Simulation summary

We ran r2SCAN ΔSCF on the mean line of the regular Hf atoms 3 to 5.5 Å from the metal in the orthorhombic Hf0.5Zr0.5O2 in a stack of orthorhombic Hf0.5Zr0.5O2 between W(001) electrodes with 6.0 more O per nm² (remark: one small model of the interface; the stack has a lower, rebuilt form; the oxide's binding energies are probably too high) and found that its Hf 4f binding energy relative to gas-phase HfF4 (solid referenced to the Fermi level, gas to the vacuum level) is -8.49 eV.
When a Hf atom (bonded to 7 O at 2.05 to 2.40 Å; 2.5 Å from the defect's centre; 3.5 Å into the amorphous HfO2 from the electrode's outer plane) at an O vacancy (2.1 Å into the amorphous HfO2 from the electrode's outer plane) in a stack of amorphous HfO2 between TiN(001) electrodes with 5.2 more O per nm² is calculated with r2SCAN ΔSCF (remark: atoms' shifts narrowly missed their lab check; one small model of the interface; the stack has a lower, rebuilt form; a final state screened by an electron from the metal, up to 1 eV under the poorly screened one; the oxide's binding energies are probably too high), the Hf 4f binding energy relative to gas-phase HfF4 (solid referenced to the Fermi level, gas to the vacuum level) is -8.28 eV.
When the mean line of the regular Hf atoms inside the orthorhombic HfO2 in a stack of o-HfO2(100) on a-Al2O3 is calculated with r2SCAN ΔSCF on HSE06 geometries (remark: one small model of the interface), the difference of the Hf 4f binding energy from that of gaseous HfF4 (the solid's counted from the valence band maximum of orthorhombic HfO2, and the gas's from the vacuum level) is -10.82 eV.
When a Hf atom (bonded to 6 O at 2.06 to 2.33 Å and 1 N at 2.23 Å; 2.4 Å into the amorphous HfO2 from the electrode's outer plane) in a stack of amorphous HfO2 capacitor with TaN(001) electrodes and 4.8 excess O atoms per nm² is calculated with r2SCAN ΔSCF (remark: atoms' shifts narrowly missed their lab check; one small model of the interface; the stack has a lower, rebuilt form; the oxide's binding energies are probably too high), the Hf 4f binding energy relative to gas-phase HfF4 (solid referenced to the Fermi level, gas to the vacuum level) is -8.59 eV.
When a Hf atom (bonded to 6 O at 2.00 to 2.25 Å; bonded to the added O; 2.9 Å into the amorphous HfO2 from the electrode's outer plane) at interstitial O (2.0 Å into the amorphous HfO2 from the electrode's outer plane) in a stack of amorphous HfO2 and amorphous SiO2 between TiN(001) electrodes with 1.7 more O per nm² is calculated with PBEsol ΔSCF on r2SCAN geometries (remark: atoms' shifts narrowly missed their lab check; one small model of the interface; includes a wider rearrangement of the stack; atoms move off their sites; the oxide's binding energies are probably too high), the Hf 4f binding energy relative to gas-phase HfF4 (solid referenced to the Fermi level, gas to the vacuum level) is -8.38 eV.
When a Hf atom (bonded to 5 O at 1.97 to 2.29 Å and 1 N at 2.75 Å; bonded to the added N; 2.7 Å into the monoclinic HfO2(001) from the electrode's outer plane) at interstitial N (0.4 Å outside the electrode's outer plane) in a stack of Ti3AlC(001)/m-HfO2(001)/Ti3AlC(001) MIM structure is calculated with PBEsol ΔSCF on r2SCAN geometries (remark: atoms' shifts narrowly missed their lab check; one small model of the interface; the stack's own moments are left out; a final state screened by an electron from the metal, up to 1 eV under the poorly screened one; the oxide's binding energies are probably too high), the Hf 4f binding energy relative to gas-phase HfF4 (solid referenced to the Fermi level, gas to the vacuum level) is -8.73 eV.
When a Hf atom (bonded to 5 O at 2.09 to 2.20 Å and 1 B at 2.36 Å; bonded to the added B; 2.7 Å into the orthorhombic Hf0.5Zr0.5O2 from the electrode's outer plane that the polarization points towards) at interstitial B (1.6 Å into the orthorhombic Hf0.5Zr0.5O2 from the electrode's outer plane that the polarization points towards) in a stack of orthorhombic Hf0.5Zr0.5O2 between TiN(111) electrodes with 5.6 more O per nm² is calculated with LAK ΔSCF on r2SCAN geometries (remark: atoms' shifts narrowly missed their lab check; one small model of the interface; the oxide has a head-to-head domain wall; includes a wider rearrangement of the stack; atoms move off their sites; a final state screened by an electron from the metal, up to 1 eV under the poorly screened one; the oxide's binding energies are probably too high), the Hf 4f binding energy relative to gas-phase HfF4 (solid referenced to the Fermi level, gas to the vacuum level) is -9.06 eV.
When a Hf atom (bonded to 4 O at 1.95 to 2.21 Å and 2 W at 2.87 to 3.38 Å; 2.7 Å into the amorphous HfO2 from the electrode's outer plane) in a stack of amorphous HfO2 film between (110)-oriented tungsten electrodes is calculated with r2SCAN ΔSCF (remark: atoms' shifts narrowly missed their lab check; one small model of the interface; the stack has a lower, rebuilt form; a final state screened by an electron from the metal, up to 1 eV under the poorly screened one; the oxide's binding energies are probably too high), the Hf 4f binding energy relative to gas-phase HfF4 (solid referenced to the Fermi level, gas to the vacuum level) is -9.65 eV.